Computed values

Task: estimate the GGA-PBEsol result for a neutral Cu interstitial in 4H-Ge (space group P63/mmc) (32-atom cell).
Answer: largest displacement of a host atom 0.038 Å

Q: What does r2SCAN meta-GGA give for a rock-salt ZrC(0 0 1) slab (space group Fm-3m) (11.7-Å-thick slab)?
A: The vacuum work function is 4.1 eV.
When ZrC (Fm-3m) is measured, the work function is 3.8 eV.

Task: estimate the GGA-PBEsol result for an orthorhombic TiNbGe2(0 1 0) slab (space group Cmmm) (7.0-Å-thick slab).
Answer: vacuum work function 4.0 eV

Q: What does SevenNet-l3i5 (machine-learned potential) give for orthorhombic TiCoSi (space group Pnma)?
A: The average volume per atom is 13 Å³ per atom.

Task: estimate the r2SCAN+D4 result for the (11-20) surface of Mg3ZnO4 (space group R-3m) (7.6 Å film).
Answer: conduction band minimum below the vacuum level 3.0 eV

Q: What does GGA-PBEsol give for a neutral Se vacancy in a sheet of InGaSeTe (36-atom cell)?
A: The calculated largest Eg near the Fermi energy is 0.257 eV and the calculated energy of the lowest unoccupied state relative to the highest occupied state is 0.257 eV.

Task: estimate the DFT-LDA result for orthorhombic AlBP2 (space group Imm2).
Answer: density of states N(E) averaged over approximately EF ± 0.4 eV 0.155 states/eV per atom

Task: estimate the PBE+D3(BJ) result for monoclinic ZrTaS4 (space group P2/m).
Answer: average volume per atom 20 Å³ per atom

Task: estimate the GGA-PBE result for Ge replacing P (Ge(P)) (site 1 of 5) in rhombohedral ordered In0.8Al0.2P (space group R3m) (with 5% germanium) (remark: doubtful).
Answer: total spin moment ms of the cell 0.467 μ_B and highest spin moment of any atom 0.135 μ_B

Q: What does MACE-MPA-0 (machine-learned potential) give for a delta′-LiAl3(1 1 1) slab (9.3-Å-thick slab)?
A: The specific surface energy is 0.6 J m⁻².

Q: What does rev-vdW-DF2 give for vanadium replacing W in trigonal ordered W0.5Mo0.5Se0.5Te1.5 (space group P3m1) (1 of 4 replaced)?
A: The substitution energy E_sub is -0.5 eV.

Q: What does vdW-DF give for a FeSi-type PtGa(0 0 1) slab (9.9-Å-thick slab)?
A: The vacuum work function is 4.6 eV.

Q: What does r2SCAN meta-GGA give for a neutral O interstitial in Ti3WSi8 (space group C2) (36-atom cell)?
A: The density of states N(E) averaged over approximately EF ± 0.4 eV is 0.346 states/eV per atom.

Task: estimate the MACE-MPA-0 (machine-learned potential) result for a sheet of SnPbSe2.
Answer: mixing energy relative to isostructural SnSe and PbSe sheets -3.349 meV atom⁻¹

Q: What does GGA-PBEsol give for a C11b WSi2(0 0 1) slab (15.6-Å-thick slab)?
A: The specific surface energy is 2.8 J m⁻².

Q: What does WC give for Zr3CuPd3Si2 (space group P-62m) (remark: doubtful: it includes the strain energy of another functional's geometry)?
A: The Zr3Cu4Si2–Zr3Pd4Si2 mixing energy (P31m endmembers as reference) is -57.35 meV atom⁻¹.

Task: estimate the MACE-MPA-0 (machine-learned potential) result for rhombohedral ordered ScAl0.5Ga0.5O3 (space group R3).
Answer: bulk modulus B 183 GPa

Task: estimate the GGA-PBEsol result for a neutral Sn vacancy defect (v(Sn)) in trigonal Si3Ge2Sn (space group P3m1) (24-atom supercell, +1% in-plane biaxial strain, (0001)-oriented in the ordered crystal's frame).
Answer: average displacement of first-nearest-neighbor atoms away from the defect site -0.786 Å and largest displacement of a host atom 2.718 Å

Task: estimate the GGA-PBE result for Li replacing Ni (Li(Ni)) in orthorhombic VPtNi (space group Imm2) (with 20% lithium).
Answer: unit-cell parameter a 2.700 Å, b lattice parameter 3.686 Å, unit-cell parameter c 7.969 Å, ⟨dNN⟩ (dopant site, 12-fold coordination) 2.679 Å and per-atom volume change ΔV/V0 0.509 %

Q: What does SevenNet-l3i5 (machine-learned potential) give for the (100) surface of CuSe2 (space group Pnnm) (5.0 Å film)?
A: The specific surface energy is 0.2 J m⁻².

Task: estimate the GGA-PBE result for a tetragonal Co2AgCu(1 1 0) slab (space group P4mm) (3.8-Å-thick slab).
Answer: specific surface energy 1.6 J m⁻²

Task: estimate the GGA-PBEsol result for a w-BN(11-20) slab (space group P63mc) (8.9-Å-thick slab).
Answer: conduction band minimum below the vacuum level 2.9 eV
Experimentally, BN (cubic, F-43m) has an electron affinity of -0.3 eV.

Task: estimate the GGA-PBEsol result for orthorhombic MgHf2O5 (space group Cmcm) (remark: doubtful: it includes the strain energy of another functional's geometry).
Answer: ΔHf -3.4 eV atom⁻¹

Task: estimate the HSE06@PBE result for a thin film exposing the (100) face of Al2O3 (thickness ≈ 12 Å, Ga substituted for the outermost Al).
Answer: calculated energy gap 5.5 eV

Task: estimate the PBE0@PBE result for a 2D sheet of 1T-HfS2 (space group P-3m1) (1-layer-thick film).
Answer: conduction band minimum below the vacuum level 4.4 eV

Q: What does r2SCAN meta-GGA give for a neutral Y-on-In antisite (Y(In)) in cubic Y3InP4 (space group Pm-3m) (calculated in a cell of 32 atoms)?
A: The average displacement of first-nearest-neighbor atoms away from the defect site is 0.010 Å and the largest displacement of a host atom is 0.010 Å.

Q: What does PET-OMAD-S (machine-learned potential) give for GaAlS3 (space group Cm)?
A: The ΔHf is -0.8 eV atom⁻¹.

Q: What does revPBE give for an orthorhombic CoCuO4(1 0 0) slab (space group Cmmm) (6.0-Å-thick slab) (remark: doubtful: the run may have ended in a false, metastable or unconverged electronic or spin state)?
A: The magnetization M is 0.1 Bohr magnetons per atom.

Task: estimate the WC result for the (1 1 0) facet of galena (PbS) (8.5-Å-thick slab).
Answer: ionization potential 4.6 eV
In experiments on PbS (Fm-3m), the ionisation energy is 5 eV (photoemission threshold).

Q: What does PBE+D3(BJ) give for ZrSn3Se3S5 (space group P1) (remark: doubtful)?
A: The directionally averaged hole effective mass (harmonic mean) is 0.693 m_e.

Task: estimate the DFT-LDA result for a neutral F vacancy defect (v(F)) (site 1 of 3) in orthorhombic CsBrF4 (space group Immm) (24-site supercell, all Δμ = 0 relative to the elemental phases) (remark: doubtful: it includes the strain energy of another functional's geometry).
Answer: E_form 2.7 eV

Task: estimate the GGA-PBE result for a 2D sheet of VReSe3S.
Answer: mixing energy relative to isostructural VReS4 and VReSe4 sheets 1.775 meV atom⁻¹